DFT results

Formula & Space group & System & Functional & Remark & Result \\
\hline
Ga1 In2 Mg3 & - & (010) slab, t$_{film}$ ≈ 14 Å, surface ∥ parent {110}_tet, Pb replacing the outermost Ga & DFT (PBEsol) & - & vacuum work function 3.83 eV \\
K2PdS2 & Pbam & (100) surface, 10.2 Å film & hybrid DFT (HSE06) & - & ionization potential 4.32 eV \\
NaLa2RuO6 & P21/c & Ca substituting for Na, 1 in 4 & SCAN+rVV10 & not the ground state; doubtful: it includes the strain energy of another functional's geometry & energy of substitution -2.51 eV \\
Ba4 Cr1 Cu1 F12 & C2/m, No. 12 & - & PET-OMat-S (machine-learned potential) & - & cell volume per atom 16.8 Å^3/atom \\
Ca4 Cu1 Ga1 & I422, No. 97 & neutral vacancy on the Ga sublattice, 24 atoms per supercell, pure elements as reference & AM05 & doubtful: it includes the strain energy of another functional's geometry & ΔE$_f$ 1.30 eV \\
Ni12 Ti1 & I4/mmm, No. 139 & neutral vacancy on the Ni sublattice (10-fold site), periodic cell with 26 atoms & DFT (PBEsol) & - & average outward displacement of the defect's nearest neighbors -0.064 Å; maximum atomic displacement in the host lattice 0.149 Å \\
Fe5 Si1 & P4/mmm, No. 123 & (1 1 0)-oriented surface, 7.9 Å thick & HSEsol & - & calculated band gap 0.00 eV \\
Zr2Sn2S5Se3 & P3m1 & As substituting for S (site 4 of 5), 1 in 20 & rSCAN & doubtful: it includes the strain energy of another functional's geometry & energy of substitution 2.81 eV \\
Pt1 Sn4 & P4/nbm, No. 125 & (0 0 1)-oriented surface, 11.2 Å thick & DFT (PBEsol) & - & E$_{surf}$ 0.48 J/m^2 \\
K2 Nb1 O6 Ru1 & Fm$\bar{3}$m, No. 225 & neutral vacancy on the Ru sublattice, periodic cell with 40 atoms & r²SCAN+SOC & doubtful & density of electronic states g(E) within roughly 0.4 eV on either side of the Fermi level 0.470 states/eV per atom \\
Mo1 Pd5 & Cmmm, No. 65 & (0 1 0)-oriented surface, 11.6 Å thick & r²SCAN+SOC & - & E$_{surf}$ 1.52 J/m^2 \\
Fe1 Sn4 & P4/mcc, No. 124 & - & DFT (PBEsol) & - & a 6.113 Å; unit-cell parameter c 5.882 Å; density ρ 8.019 g/cc; mean NN distance 2.669 Å; shortest nearest-neighbor distance 2.669 Å \\
Co2 Cu1 Hf3 & P4/mmm, No. 123 & (1 1 0)-oriented surface, 8.9 Å thick & hybrid DFT (HSE06) & - & density of electronic states g(E) within roughly 0.2 eV on either side of the Fermi level 0.525 states/eV per atom \\
Bi1 Sc1 Se3 & R3m, No. 160 & - & rVV10 & - & bulk elastic modulus 38 GPa \\
Pt3Bi4Te2 & P31m & (10-10) surface, 12.2 Å film & DFT (r2SCAN) & - & E$_{surf}$ 0.63 J/m^2 \\
Ag2 W5 & C2/m, No. 12 & (1 1 0)-oriented surface, 8.7 Å thick & SG4 & - & vacuum work function 4.50 eV \\